Simulation summary

- reaction Ir(EtCp)(chd)(g) + 69/2 O3(g) → Ir(s) + 13 CO2(g) + 69/2 O2(g) + 17/2 H2O(g), chd: 1,3-cyclohexadiene: RPBE//rev-vdW-DF2 (remark: this method missed its lab check, putting depositions too far uphill) electronic reaction energy -122.14 eV, reaction free energy with each gas at 1 bar (200 °C) -135.85 eV, reaction free energy with each gas at 1 bar (300 °C) -138.84 eV, reaction free energy with each gas at 1 bar (400 °C) -141.74 eV
- bare Cu(111) surface, ordered monolayer of the carboxylic acid C7HF5O2 (R-COOH → RCOO* + ½ H2, R = pentafluorophenyl), 2.6 molecules per nm², 1 per cell: BEEF-vdW on rev-vdW-DF2 geometries (remark: this kind of calculation missed its lab check; such changes were mostly too negative) change in work function on coating 0.40 eV
- purple plague (AuAl₂) [Fm3̄m], r2SCAN structure: HSE06 + Boltzmann transport with a constant mean free path (remark: the same calculation in r2SCAN missed its lab check) apparent carrier density from the size of the mean Hall coefficient at 295 K 3.23 ×10²² cm⁻³, Hall mobility at 295 K per nm of mean free path 1.91 cm²/(V s)
- interstitial Cu in amorphous Na₂Si₂O₅, charge +2, Fermi level at mid-gap, mean over cells' lowest sites: DFT (r2SCAN) (remark: not checked against measurements; a learned potential made the glass) solution energy (against bulk Cu) 2.16 eV, solution energy (against a free Cu atom) -1.73 eV
- cubic Au [Fm3̄m], freestanding 0.73 nm (110) film, 5 atomic layers, 300 K, current along [001]: DFT (r2SCAN) (remark: not checked against measurements) ballistic conductance per width (Fermi level shifted by -0.2 eV) 6.74 G₀/nm, ballistic conductance per width (Fermi level shifted by -0.1 eV) 6.95 G₀/nm, ballistic conductance per width (Fermi level shifted by +0.1 eV) 7.28 G₀/nm, ballistic conductance per width (Fermi level shifted by +0.2 eV) 7.44 G₀/nm
- random bcc W0.5Ta0.5 alloy: DFT (r2SCAN) lattice constant a 3.228 Å, mean Ta-Ta bond length 2.824 Å, mean Ta-W bond length 2.796 Å, mean W-W bond length 2.769 Å
- amorphous InGaZnO4 (cooled at 270 K/ps), In atom (bonded to 5 O at 2.03 to 2.24 Å), defect-free, quenched sample 8: r2SCAN with semicore states (remark: such values missed their lab check, which had only other elements; a learned potential made the glass) quadrupole coupling C_Q of ¹¹⁵In -327 MHz
- the reaction Rh(acac)(CO)* → Rh(CO)* + acac* on Al/Rh-terminated RhAl(110), acac: acetylacetonate: RPBE//rev-vdW-DF2 (remark: this method puts whole depositions too far uphill) reaction energy (each species adsorbed separately) 0.38 eV
- amorphous Si2N2O, reaction Si-O + HF → Si-F + H-O of one molecule with one Si-O bond, at one 1.63 Å bond picked for a low transition state, with the attacked Si bonded to 3 O and 1 N, and the leaving O to 2 Si at an angle of 122° to the bond: transition-state theory on r2SCAN+rVV10 (remark: not checked against measurements; a learned potential made the glass; the attacked bond doesn't fully break; no tunnelling or back reaction) log10 of the prefactor in s⁻¹ (including the zero-point term, 25 °C) 13.6, log10 of the rate constant in s⁻¹ (once the molecule is beside the bond, 400 °C) 6.2, log10 of the rate per bond in s⁻¹ (in equilibrium with the gas at 1 bar, 400 °C) 3.6, log10 of the prefactor in s⁻¹ (including the zero-point term, 400 °C) 12.9, log10 of the rate constant in s⁻¹ (once the molecule is beside the bond, 900 °C) 8.8, log10 of the rate per bond in s⁻¹ (in equilibrium with the gas at 1 bar, 900 °C) 4.5
- reaction RuCp2* → Ru(Cp)* + (Cp)* on Ru(0001) precovered with 1.9 (Cp) per nm², 1.59 nm² cell: rev-vdW-DF2 (remark: DFT didn't follow the whole path) Ru-C distance in the transition state (breaking bond) 2.17 Å, magnitude of the transition state's imaginary frequency (rigid slab) 113 cm-1, net Bader charge on the adsorbate in the transition state -0.41 e, zero-point correction to the forward barrier -0.18 eV
- gaseous SiH2(NCO), name: dihydrido(isocyanato)silicon: ωB97M-V//ωB97X-D3(BJ) (remark: not checked against measurements) vertical ionization energy 8.46 eV, adiabatic ionization energy 7.44 eV, vertical electron affinity 1.25 eV, adiabatic electron affinity 1.95 eV, anion vertical detachment energy 2.56 eV
- beta-SiC, silicon–carbon divacancy (V(Si)–V(C)), 3C polytype, charge +1, spin 3/2, about C3v symmetry, nucleus: Si with 4 C at 1.88 to 1.89 Å, 4.61 Å from the atom with the most spin, mean of 3 alike: hybrid DFT (HSE06) (remark: a state with opposed spins is lower; not HSE06's ground state; the isotropic part lacks core polarization) principal ²⁹Si hyperfine value (smallest in size) -1.80 MHz, principal ²⁹Si hyperfine value (middle in size) -1.86 MHz, principal ²⁹Si hyperfine value (largest in size) -3.13 MHz
- cubic Mo [Im3̄m], O bound to a monovacancy, O next to 5 Mo, including the vacancy's formation, O taken from O2 gas: PBEsol on rescaled r2SCAN geometries (remark: not checked against measurements) solution energy (without zero-point energy) 0.00 eV, solution energy (with zero-point energy from r2SCAN) 0.03 eV
- gas-phase reaction Ru(guan)2 → Ru(guan) + guan, guan: N,N'-diisopropyl-2-dimethylamidoguanidinato: a collision-limit estimate on ωB97M(2)//PBE0-D3(BJ) (remark: not checked against measurements; a ground state's spin is unsure) log10 of an upper bound on the high-pressure rate constant in s⁻¹ (200 °C) -28.0, log10 of an upper bound on the high-pressure rate constant in s⁻¹ (300 °C) -19.3, log10 of an upper bound on the high-pressure rate constant in s⁻¹ (400 °C) -13.2
- V⁻ production from gas-phase VH by electron attachment with H atom loss: B2GP-PLYP-D3(BJ)//ωB97X-D3(BJ) (remark: not checked against measurements) thermochemical threshold energy at 0 K 1.96 eV
- α-quartz SiO2 [P3221], Sn on Si's site next to interstitial O, charge +1, spin 1/2, about C1 symmetry, nucleus: O with 1 O at 1.32 Å and 1 Sn at 2.20 Å, part of the defect and with the most spin: PBEsol on HSE06 geometries isotropic ¹⁷O hyperfine coupling a -20.7 MHz, axial ¹⁷O hyperfine coupling b (A∥ = a + 2b) -89.7 MHz, quadrupole coupling eQVzz/h of ¹⁷O 13.6 MHz, net spin on the atom (in its Voronoi cell) 0.528 electrons
- monoclinic HfO₂, Sn-for-Hf substitution paired with a C-for-O substitution (Sn(Hf)–C(O)), charge +4, at a 3-fold site of O, C1 symmetry, atom: the defect's C, with 3 O and 1 Hf as neighbours: DFT (r2SCAN) single-atom (Einstein) wavenumber (stiffest axis, with all other atoms held) 1315 cm-1, single-atom (Einstein) wavenumber (middle axis, with all other atoms held) 1171 cm-1, single-atom (Einstein) wavenumber (softest axis, with all other atoms held) 688 cm-1
- GaAs [F-43m], S on As's site at the perfect screw dislocation, Burgers vector 1/2⟨110⟩, line along ⟨110⟩, core structure: glide set, reconstructed with a double period, one defect per 16.0 Å of line: DFT (r2SCAN) (remark: this method missed its lab check in Si) binding energy to the dislocation (positive if they attract, Fermi level 0.14 eV above the valence band) 0.54 eV, binding energy to the dislocation (positive if they attract, Fermi level 0.79 eV above the valence band) 1.33 eV
- lithium–magnesium neutral-atom pair in isolation, lowest electronic state found, classical scattering by the repulsive part of the potential, by centre-of-mass energy: scalar-relativistic Hartree-Fock (remark: not checked against measurements) momentum-transfer cross section (at 100 eV) 1.32 Å², momentum-transfer cross section (at 300 eV) 0.598 Å², momentum-transfer cross section (at 1000 eV) 0.185 Å², momentum-transfer cross section (at 3000 eV) 0.0558 Å²
- amorphous In-Zn-O with In:Zn = 1:2, O atom (bonded to 1 In and 3 Zn; 3.27 Å from the defect) at an O vacancy (charge 0; the missing O was bonded to 2 In and 2 Zn; nearest metals Zn at 1.7 Å, In at 1.8 Å, In at 2.1 Å, Zn at 2.9 Å and Zn at 3.5 Å): LAK on r2SCAN geometries (remark: such values missed their lab check; a learned potential made the glass; it may ionize in a larger cell) quadrupole coupling C_Q of ¹⁷O 2.26 MHz
- β-ZrF4(-111), reaction Zr* + F* + SiI4(g) → ZrI* + SiFI3(g) at a top Zr atom (originally bonded to 6 F), 1.80 nm² cell: HSE06-D3(BJ)//r2SCAN+rVV10 (remark: not checked against measurements) reaction energy of the ligand's uptake -0.11 eV
- the gas-phase dissociative electron attachment e⁻ + GaCl2I → GaCl2 + I⁻: CCSD(T)//ωB97X-D3(BJ) (remark: not checked against measurements) thermochemical threshold energy at 0 K -0.03 eV
- H-covered Si₀.₅Ge₀.₅(100)-(2×1) in which both atoms of every dimer carry one H each, reaction GeH4 → GeH3* + H* (opening one of the surface's Si-Ge bonds), 1.22 nm² cell, gas at 10 Pa: transition-state theory on r2SCAN+rVV10 (remark: this method missed its lab check on sticking probabilities; one random arrangement of the alloy; with estimated vibrations) log10 of the prefactor of the reaction from the adsorbed state in s⁻¹ (250 °C) 12.5, log10 of the rate constant of the reaction from the adsorbed state in s⁻¹ (250 °C) -7.5
- orthorhombic TiSi₂ (111) surface [Fddd], outer planes as cut: Ti/Si/Si/Si at depths of 0.0/0.3/1.3/1.5 Å, axes: 4.8 × 8.3 × 8.5 Å: RPBE//rev-vdW-DF2 (remark: not checked against measurements) surface energy 1.98 J/m²
- the reaction Rh(C2H4)2(acac)* + O* → Rh(CH3C(O)CHC(CH2)O)(C2H4)2* + OH* on Rh(111), acac: acetylacetonate: RPBE//rev-vdW-DF2 (remark: this method puts whole depositions too far uphill) reaction energy (each species adsorbed separately) 0.10 eV
- gaseous RuBr, name: ruthenium monobromide: ωB97M-V//ωB97X-D3(BJ) Ru 5s share of the extra electron's orbital in the relaxed anion 69 %, Br 4p share of the extra electron's orbital in the relaxed anion 10 %, share of the extra electron's orbital in the relaxed anion that lies outside the free atoms' occupied shells 14 %, root-mean-square radius of the extra electron's orbital in the relaxed anion 2.3 Å
- TiN(111), with a full layer of F in the places of the next N, reaction F* + BuSH → SBu* + HF (BuSH = butanethiol), 0.93 nm² cell: r2SCAN+rVV10 (remark: not checked against measurements) reaction energy (from the separated reactants to the adsorbed products) -0.36 eV, reaction energy (from the separated reactants to the separated products) -0.01 eV, desorption energy of the gaseous product 0.35 eV
- clean W(110) surface, inhibitor layer of trimethoxy(propyl)silane (bound by Si(nPr)(OMe)3 → SiC5H13O2* + CH2O* + ½ H2), 1.48 nm² cell: r2SCAN+rVV10 (remark: this method missed its lab check on layers' densities and losses; its electronic state is in doubt) reaction energy per added molecule (from 2 to 2.7 per nm²) 1.09 eV
- gaseous CH3SiHOSiH(CH3)2: ωB97M-V//ωB97X-D3(BJ) (remark: not checked against measurements) adiabatic ionization energy (the cation is rearranged) 6.04 eV
- pre-reactive complex for gas-phase ligand exchange between Rh(CH₂CHCH₂)(CO)₂ and Si₂H₆ to form RhH(CO)₂ and CH₂CHCH₂SiH₂SiH₃, singlet: ωB97X-D3(BJ) entropy at 298 K and 1 bar relative to the separated reactants -172.7 J/(mol K), Rh-Si distance (shorter additional bond between the two reactants) 2.36 Å, Rh-Si Mayer bond order (shorter additional bond between the two reactants) 0.78, Rh-Si distance (longer additional bond between the two reactants) 2.39 Å, Rh-Si Mayer bond order (longer additional bond between the two reactants) 0.78, total Hirshfeld charge on the first reactant's atoms 0.26 e
- chlorine substituting for oxygen in amorphous indium gallium zinc oxide (In:Ga:Zn = 1:4:1), at an O site originally bonded to Zn at 1.96 Å, Zn at 1.98 Å, Ga at 2.02 Å, In at 2.17 Å: DD-PBE0 (remark: a learned potential made the glass; not checked against measurements; one site in one model) reaction energy of filling the O vacancy (negative if favourable) (from ½Cl2, charge 0 when empty and +1 when filled, Fermi level at the conduction band minimum) -1.00 eV, reaction energy of filling the O vacancy (negative if favourable) (from ½Cl2, charge +2 when empty and +1 when filled, Fermi level at the conduction band minimum) -2.32 eV
- the gas-phase addition MoOCl3 + CH3OH → Mo(CH3O)(OH)Cl3: CCSD(T)//ωB97X-D3(BJ) (remark: not checked against measurements; its basis overbinds saddles with such heavy atoms, so the barrier is probably too low) activation enthalpy at 298 K (from separated reactants, doublet path) 72.7 kJ/mol